## PdAuNiSn₂ (P3m1, No. 156)
PET-OMat-S (machine-learned potential) results
formation energy: -0.3 eV/atom

## HgGa4P4Se (R3m)
hybrid DFT (HSE06) results
remark: without LO-TO splitting
highest zone-center phonon: 382 cm-1

## BrCl (Cmcm, No. 63), biaxial ε∥ = +1%, (100) plane
PBE0 results
theoretical band gap: 3.9 eV

## ordered Sn₀.₂₅Si₀.₇₅ (P-3m1, No. 164), +3% [0001] uniaxial strain
DFT (r2SCAN) results
volume: 24 Å³/atom